Simulation summary

| Formula | Theory | Remark | Reaction energy with each species adsorbed separately [eV] |
|---|---|---|---|
| transfer of one chlorine atom from adsorbed Mo(NH2)Cl2 to the Mo/N-terminated β-Mo2N(001) surface to leave adsorbed Mo(NH2)Cl | optB88-vdW//rev-vdW-DF2 | this method puts whole depositions too far uphill; the program warned about an electronic state | -0.22 |